Simulation summary

Within r²SCAN, Mg2 Ni1 Sn2 (C2/m, no. 12) is found to have an electric field gradient Vzz at Ni of -2.16 ×10²¹ V/m², an asymmetry parameter of the electric field gradient at Ni of 0.05, a Ni quadrupolar coupling magnitude of 8.47 MHz and a Ni NQR frequency ν_NQR (highest line) of 4.24 MHz.

Ni1 Si1 Zr1 (Pnma, no. 62) was studied in r²SCAN, where its electric field gradient Vzz at Zr equals -4.39 ×10²¹ V/m², its asymmetry parameter of the electric field gradient at Zr equals 0.01, its Zr quadrupolar coupling magnitude equals 18.7 MHz, its Zr NQR frequency ν_NQR (highest line) equals 5.60 MHz, its electric field gradient Vzz at Ni equals 2.04 ×10²¹ V/m² and its asymmetry parameter of the electric field gradient at Ni equals 0.95.

Eu2 O6 Sb1 Sc1 (Fm-3m, no. 225) was studied in r²SCAN, where its electric field gradient Vzz at Eu equals 0.00 ×10²¹ V/m², its electric field gradient Vzz at Sc equals 0.00 ×10²¹ V/m², its electric field gradient Vzz at Sb equals 0.00 ×10²¹ V/m², its electric field gradient Vzz at O equals 6.16 ×10²¹ V/m², its asymmetry parameter of the electric field gradient at O equals 0.00 and its O quadrupolar coupling magnitude equals 3.81 MHz.

Within r2SCAN+rVV10, NaBaLaBr6 (P-31c) is found to have an electric field gradient Vzz at Br of 6.45 ×10²¹ V/m², an asymmetry parameter of the electric field gradient at Br of 0.89, a Br quadrupolar coupling magnitude of 48.2 MHz and a Br NQR frequency ν_NQR (highest line) of 27.1 MHz.

Within r2SCAN+U, Bi1 Mn1 O5 P1 (P-1, no. 2) is found to have an electric field gradient Vzz at Bi of -79.7 ×10²¹ V/m², an asymmetry parameter of the electric field gradient at Bi of 0.40, a Bi quadrupolar coupling magnitude of 814 MHz, a Bi NQR frequency ν_NQR (highest line) of 134 MHz, an electric field gradient Vzz at Mn of 3.35 ×10²¹ V/m² and an asymmetry parameter of the electric field gradient at Mn of 0.29.

NpIr2 (Fd-3m) was studied in r²SCAN, where its electric field gradient Vzz at Np equals 0.00 ×10²¹ V/m².

Within r2SCAN+rVV10, F1 H1 Na2 O1 (P2₁/m, no. 11) is found to have an electric field gradient Vzz at O of 15.4 ×10²¹ V/m², an asymmetry parameter of the electric field gradient at O of 0.10, an O quadrupolar coupling magnitude of 9.52 MHz, an O NQR frequency ν_NQR (highest line) of 2.85 MHz, an electric field gradient Vzz at H of 4.71 ×10²¹ V/m² and an asymmetry parameter of the electric field gradient at H of 0.05.

Within r²SCAN, Au2 F8 Zn1 (P2₁/c, no. 14) is found to have an electric field gradient Vzz at Zn of -2.90 ×10²¹ V/m², an asymmetry parameter of the electric field gradient at Zn of 0.34, a Zn quadrupolar coupling magnitude of 8.55 MHz and a Zn NQR frequency ν_NQR (highest line) of 2.51 MHz.

Al1 Bi1 Pb2 S5 (Cmc2₁, no. 36) was studied in r²SCAN, where its electric field gradient Vzz at Bi equals -5.11 ×10²¹ V/m², its asymmetry parameter of the electric field gradient at Bi equals 0.97, its Bi quadrupolar coupling magnitude equals 52.2 MHz, its Bi NQR frequency ν_NQR (highest line) equals 7.99 MHz, its electric field gradient Vzz at Al equals -1.37 ×10²¹ V/m² and its asymmetry parameter of the electric field gradient at Al equals 0.37.

Sb2 Si1 Ti1 Zr4 (I4/mcm, no. 140) was studied in r²SCAN, where its electric field gradient Vzz at Zr equals 2.89 ×10²¹ V/m², its asymmetry parameter of the electric field gradient at Zr equals 0.25, its Zr quadrupolar coupling magnitude equals 12.3 MHz, its Zr NQR frequency ν_NQR (highest line) equals 3.64 MHz, its electric field gradient Vzz at Ti equals -3.51 ×10²¹ V/m² and its asymmetry parameter of the electric field gradient at Ti equals 0.00.

NdCu2Ge2 (I4/mmm) was studied in r²SCAN, where its electric field gradient Vzz at Cu equals -1.05 ×10²¹ V/m², its asymmetry parameter of the electric field gradient at Cu equals 0.00, its Cu quadrupolar coupling magnitude equals 5.59 MHz, its Cu NQR frequency ν_NQR (highest line) equals 2.80 MHz, its electric field gradient Vzz at Ge equals 6.72 ×10²¹ V/m² and its asymmetry parameter of the electric field gradient at Ge equals 0.00.

Within r²SCAN, MgZnSn (P63mc) is found to have an electric field gradient Vzz at Mg of 0.47 ×10²¹ V/m², an asymmetry parameter of the electric field gradient at Mg of 0.00, a Mg quadrupolar coupling magnitude of 2.28 MHz, a Mg NQR frequency ν_NQR (highest line) of 0.684 MHz, an electric field gradient Vzz at Zn of 1.73 ×10²¹ V/m² and an asymmetry parameter of the electric field gradient at Zn of 0.00.

Ge1 In2 Pt3 (Cmcm, no. 63) was studied in r²SCAN, where its electric field gradient Vzz at In equals -10.0 ×10²¹ V/m², its asymmetry parameter of the electric field gradient at In equals 0.33, its In quadrupolar coupling magnitude equals 188 MHz, its In NQR frequency ν_NQR (highest line) equals 31.0 MHz, its electric field gradient Vzz at Ge equals 5.90 ×10²¹ V/m² and its asymmetry parameter of the electric field gradient at Ge equals 0.68.

Bi6 Ti6 Zr1 (P6/mmm, no. 191) was studied in r²SCAN, where its electric field gradient Vzz at Zr equals -9.14 ×10²¹ V/m², its asymmetry parameter of the electric field gradient at Zr equals 0.00, its Zr quadrupolar coupling magnitude equals 38.9 MHz, its Zr NQR frequency ν_NQR (highest line) equals 11.7 MHz, its electric field gradient Vzz at Ti equals -4.69 ×10²¹ V/m² and its asymmetry parameter of the electric field gradient at Ti equals 0.88.

Au1 Pd2 Sc1 Zn2 (P-3m1, no. 164) was studied in r²SCAN, where its electric field gradient Vzz at Sc equals 0.47 ×10²¹ V/m², its asymmetry parameter of the electric field gradient at Sc equals 0.00, its Sc quadrupolar coupling magnitude equals 2.51 MHz, its Sc NQR frequency ν_NQR (highest line) equals 0.537 MHz, its electric field gradient Vzz at Pd equals -2.19 ×10²¹ V/m² and its asymmetry parameter of the electric field gradient at Pd equals 0.00.

Within r²SCAN, O12 Pt1 Tl2 U3 (R-3m, no. 166) is found to have an electric field gradient Vzz at Tl of -4.96 ×10²¹ V/m², an asymmetry parameter of the electric field gradient at Tl of 0.00, an electric field gradient Vzz at U of -12.9 ×10²¹ V/m² and an asymmetry parameter of the electric field gradient at U of 0.30.

Ba4 N5 Np1 (I4, no. 79) was studied in r²SCAN, where its electric field gradient Vzz at Ba equals 15.8 ×10²¹ V/m², its asymmetry parameter of the electric field gradient at Ba equals 0.99, its Ba quadrupolar coupling magnitude equals 90.1 MHz and its Ba NQR frequency ν_NQR (highest line) equals 51.9 MHz.

Within r²SCAN, O4 Se8 Sm7 V1 (Pbam, no. 55) is found to have an electric field gradient Vzz at V of 10.4 ×10²¹ V/m², an asymmetry parameter of the electric field gradient at V of 0.38, a V quadrupolar coupling magnitude of 13.0 MHz and a V NQR frequency ν_NQR (highest line) of 2.75 MHz.

LaY2Pt2AgIn3 (Amm2) was studied in r²SCAN, where its electric field gradient Vzz at La equals 5.74 ×10²¹ V/m², its asymmetry parameter of the electric field gradient at La equals 0.55, its La quadrupolar coupling magnitude equals 28.6 MHz, its La NQR frequency ν_NQR (highest line) equals 5.94 MHz, its electric field gradient Vzz at Y equals 4.83 ×10²¹ V/m² and its asymmetry parameter of the electric field gradient at Y equals 0.22.

H6 K2 Zr1 (Ama2, no. 40) was studied in r²SCAN, where its electric field gradient Vzz at K equals 3.40 ×10²¹ V/m², its asymmetry parameter of the electric field gradient at K equals 0.54, its K quadrupolar coupling magnitude equals 4.96 MHz, its K NQR frequency ν_NQR (highest line) equals 2.60 MHz, its electric field gradient Vzz at Zr equals 5.69 ×10²¹ V/m² and its asymmetry parameter of the electric field gradient at Zr equals 0.62.

ZrV2Ni4As4 (Pm) was studied in r²SCAN, where its electric field gradient Vzz at Zr equals -4.98 ×10²¹ V/m², its asymmetry parameter of the electric field gradient at Zr equals 0.85, its Zr quadrupolar coupling magnitude equals 21.2 MHz and its Zr NQR frequency ν_NQR (highest line) equals 5.74 MHz.

Within r²SCAN, Ca2 Cu2 S5 Zr1 (C2/m, no. 12) is found to have an electric field gradient Vzz at Ca of 2.43 ×10²¹ V/m², an asymmetry parameter of the electric field gradient at Ca of 0.28, a Ca quadrupolar coupling magnitude of 2.39 MHz, a Ca NQR frequency ν_NQR (highest line) of 0.509 MHz, an electric field gradient Vzz at Cu of 2.07 ×10²¹ V/m² and an asymmetry parameter of the electric field gradient at Cu of 0.32.

Within r²SCAN, Ca1 Sn3 Sr1 (Cmcm, no. 63) is found to have an electric field gradient Vzz at Sr of -2.94 ×10²¹ V/m², an asymmetry parameter of the electric field gradient at Sr of 0.31, a Sr quadrupolar coupling magnitude of 21.7 MHz, a Sr NQR frequency ν_NQR (highest line) of 3.58 MHz, an electric field gradient Vzz at Ca of 0.56 ×10²¹ V/m² and an asymmetry parameter of the electric field gradient at Ca of 0.59.

Within r²SCAN, Ni1 Rh2 Y2 (Immm, no. 71) is found to have an electric field gradient Vzz at Rh of 12.0 ×10²¹ V/m² and an asymmetry parameter of the electric field gradient at Rh of 0.82.

Within r²SCAN, Ca2Pd4SnSb3 (P-4m2) is found to have an electric field gradient Vzz at Ca of 0.69 ×10²¹ V/m², an asymmetry parameter of the electric field gradient at Ca of 0.53, a Ca quadrupolar coupling magnitude of 0.685 MHz, a Ca NQR frequency ν_NQR (highest line) of 0.143 MHz, an electric field gradient Vzz at Sn of -14.8 ×10²¹ V/m² and an asymmetry parameter of the electric field gradient at Sn of 0.00.

Within r2SCAN+rVV10, Ce2 K1 Na1 Se4 (P2/m, no. 10) is found to have an electric field gradient Vzz at K of -0.54 ×10²¹ V/m², an asymmetry parameter of the electric field gradient at K of 0.34, a K quadrupolar coupling magnitude of 0.791 MHz, a K NQR frequency ν_NQR (highest line) of 0.403 MHz, an electric field gradient Vzz at Na of -0.171 ×10²¹ V/m² and an asymmetry parameter of the electric field gradient at Na of 0.45.

Ga1 Ge1 La1 (P3m1, no. 156) was studied in r²SCAN, where its electric field gradient Vzz at La equals 5.84 ×10²¹ V/m², its asymmetry parameter of the electric field gradient at La equals 0.00, its La quadrupolar coupling magnitude equals 29.1 MHz, its La NQR frequency ν_NQR (highest line) equals 6.23 MHz, its electric field gradient Vzz at Ga equals -2.77 ×10²¹ V/m² and its asymmetry parameter of the electric field gradient at Ga equals 0.00.

B12 Ca1 La1 (P4/mmm, no. 123) was studied in r²SCAN, where its electric field gradient Vzz at Ca equals 0.01 ×10²¹ V/m², its electric field gradient Vzz at La equals 0.29 ×10²¹ V/m², its asymmetry parameter of the electric field gradient at La equals 0.00, its La quadrupolar coupling magnitude equals 1.45 MHz and its La NQR frequency ν_NQR (highest line) equals 0.310 MHz.

Within r²SCAN, Gd2UO6 (Immm) is found to have an electric field gradient Vzz at Gd of 2.67 ×10²¹ V/m², an asymmetry parameter of the electric field gradient at Gd of 0.41, a Gd quadrupolar coupling magnitude of 81.8 MHz and a Gd NQR frequency ν_NQR (highest line) of 42.0 MHz.

Within r2SCAN+U, Ca2 Mn1 Np1 O6 (R-3, no. 148) is found to have an electric field gradient Vzz at Ca of 4.20 ×10²¹ V/m², an asymmetry parameter of the electric field gradient at Ca of 0.00, a Ca quadrupolar coupling magnitude of 4.14 MHz, a Ca NQR frequency ν_NQR (highest line) of 0.887 MHz, an electric field gradient Vzz at Mn of 0.21 ×10²¹ V/m² and an asymmetry parameter of the electric field gradient at Mn of 0.00.

Ag1 Cl6 Mn1 Sb1 (P-31c, no. 163) was studied in r2SCAN+U+rVV10, where its electric field gradient Vzz at Sb equals 1.74 ×10²¹ V/m², its asymmetry parameter of the electric field gradient at Sb equals 0.00, its Sb quadrupolar coupling magnitude equals 22.8 MHz, its Sb NQR frequency ν_NQR (highest line) equals 6.83 MHz, its electric field gradient Vzz at Cl equals -10.5 ×10²¹ V/m² and its asymmetry parameter of the electric field gradient at Cl equals 0.68.

Al1 Nb3 O24 P6 (R3, no. 146) was studied in r²SCAN, where its electric field gradient Vzz at Al equals 0.068 ×10²¹ V/m², its asymmetry parameter of the electric field gradient at Al equals 0.00, its Al quadrupolar coupling magnitude equals 0.240 MHz and its Al NQR frequency ν_NQR (highest line) equals 0.072 MHz.